DFT results

crystal & system & theory & remark & E$_{min}$ of H ions to transfer E$_d$ (any surviving defect) [eV] & E$_{min}$ of He ions to transfer E$_d$ (any surviving defect) [eV] & E$_{min}$ of B ions to transfer E$_d$ (any surviving defect) [eV] & E$_{min}$ of F ions to transfer E$_d$ (any surviving defect) [eV] & E$_{min}$ of Ar ions to transfer E$_d$ (any surviving defect) [eV] & E$_{min}$ of As ions to transfer E$_d$ (any surviving defect) [eV] \\
\hline
tungsten disulfide & PKA on the W sublattice, 2H phase, PKA bonded to 6 S atoms, 150-atom cell at 0 K, r2SCAN+rVV10 lattice constants, PKA launched ~3° off [0001] and 48° from the vector to a bonded neighbour, aimed 0.2 Å wide of the S atom 4.7 Å in front & r2SCAN molecular dynamics & not checked against measurements; not every stronger kick left damage; from the kinematics of one head-on collision with a free atom & 691 & 180 & 71.5 & 44.2 & 25.6 & 18.2 \\